Simulation summary

PET-OMat-S (machine-learned potential) run on ZnGa4As4S (No. 160) finished: K0 = 60 GPa
r²SCAN+rVV10 run on InSiTe3 (C2/m) finished: enthalpy of formation = -0.29 eV atom⁻¹
PBEsol run on La4InAgS8 (F-43m) finished: electron effective mass m* = 0.21 mₑ
PBEsol run on Cu2InBSe4 (No. 82) finished: enthalpy of formation = -0.24 eV atom⁻¹
WC run on Zr4AuGaN2 (P-6m2) finished: average DOS within approximately ±0.2 eV of the Fermi level = 0.506 states/eV per atom
PBEsol run on Ga3AlP4 (No. 6) finished: volume = 20.2 Å3/atom
TM run on VAu5 (No. 123) (remark: not the ground state; doubtful) finished: average DOS within approximately ±0.2 eV of the Fermi level = 0.647 states/eV per atom
SevenNet-0 (machine-learned potential) run on NbMoSi4 (P4/mmm) finished: enthalpy of formation = -0.50 eV atom⁻¹
r²SCAN+SOC run on Sr2Cu (No. 139) finished: calculated E_gap = 0.00 eV
PBEsol run on SrAg2S2 (I41/amd), -2% uniaxial strain along [110] (remark: without LO-TO splitting) finished: highest Γ-point phonon frequency = 348 1/cm
LDA run on Mg2SeTe (No. 160) (remark: doubtful: it includes the strain energy of another functional's geometry) finished: energy per atom referenced to the P3m1 structure = 3.90 meV atom⁻¹
PBEsol run on LiGaS2 (I-42d) finished: frequency of the lowest Γ-point optical mode (negative values denote imaginary frequencies) = 111.5 1/cm, relative permittivity εr (electronic contribution, averaged over directions) = 5.040, static refractive index n(0) averaged over directions = 2.245, signed birefringence (nε − nω) = 0.072
PET-OMat-S (machine-learned potential) run on Pb3Sn3S4Se2 (P3m1), +2% uniaxial strain along [0001], other dimensions held finished: frequency of the lowest Γ-point optical mode (negative values denote imaginary frequencies) = 21.94 1/cm
r2SCAN run on MnFe2ZnN (No. 123), +2% biaxial strain parallel to (110), zero out-of-plane strain (remark: doubtful: two programs disagree under PBEsol) finished: distance from nitrogen to the closest atom in its first coordination shell = 1.904 Å, longest center-to-vertex distance in the N coordination polyhedron = 2.049 Å
optPBE-vdW run on Sc5InN6 (No. 10) finished: calculated E_gap = 0.60 eV
PET-MAD-S 1.6 (machine-learned potential) run on ZnPdAu6 (No. 139) finished: volume = 16.9 Å3/atom